Q: What does r2SCAN meta-GGA give for HfTi2Si2 (space group P4/mbm)?
A: The calculated band gap Eg is 0.00 eV.

Q: What does r2SCAN meta-GGA give for Ti5FeSn3 (space group Pbcm)?
A: The calculated band gap Eg is 0.00 eV.

Q: What does HSE06 hybrid DFT give for EuRhGeH (space group P4/nmm)?
A: The calculated band gap Eg is 0.00 eV.

Task: estimate the HSE06 hybrid DFT result for HgHfSe2 (space group R-3m).
Answer: calculated band gap Eg 0.79 eV

Q: What does r2SCAN meta-GGA give for Sc4IrPt2Zn (space group R-3m)?
A: The calculated band gap Eg is 0.00 eV.

Q: What does r2SCAN meta-GGA give for Hf5NbIn2 (space group I4/mmm)?
A: The calculated band gap Eg is 0.00 eV.

Q: What does HSE06 hybrid DFT give for CsNiTc2O8 (space group P-1)?
A: The calculated band gap Eg is 0.00 eV.

Q: What does HSE06 hybrid DFT give for YBiSn2O7 (space group Imma)?
A: The calculated band gap Eg is 4.18 eV.

Task: estimate the HSE06 hybrid DFT result for Y2Rh2Si3 (space group Cmcm).
Answer: calculated band gap Eg 0.00 eV

Q: What does HSE06 hybrid DFT give for MgP (space group P42/mnm)?
A: The calculated band gap Eg is 1.34 eV.

Task: estimate the HSE06 hybrid DFT result for Cs3RbCd2Cl8 (space group P-3m1).
Answer: calculated band gap Eg 5.52 eV

Task: estimate the HSE06 hybrid DFT result for rhombohedral Fe3B7O13Cl.
Answer: calculated band gap Eg 4.13 eV

Task: estimate the HSE06 hybrid DFT result for Fr3Al2H9 (space group P63/mmc).
Answer: calculated band gap Eg 4.05 eV

Task: estimate the HSE06 hybrid DFT result for KLi2VCl6 (space group R-3).
Answer: calculated band gap Eg 2.97 eV

Task: estimate the r2SCAN meta-GGA result for MoMnP (space group P-62m).
Answer: calculated band gap Eg 0.00 eV

Q: What does HSE06 hybrid DFT give for Cs2CuI2Cl4 (space group I4/mmm)?
A: The calculated band gap Eg is 1.78 eV.